First-principles data

At the DFT-PBEsol level, substitutional Fe on the Co site in CoCuAl intermetallic (F4̄3m, #216) (1/8 substitution) (remark: doubtful) shows a D(E) averaged from about 0.4 eV below to about 0.4 eV above EF of 1.059 states/eV per atom, a spin polarisation of the electronic states near the Fermi level of 1.76 %, a total spin moment per cell of 1.174 Bohr magnetons and a maximum local spin moment of 2.427 Bohr magnetons. At the DFT-PBEsol level, a neutral C-on-N antisite in Hf2CN (R-3m) (28-atom cell) shows a D(E) averaged from about 0.4 eV below to about 0.4 eV above EF of 0.216 states/eV per atom.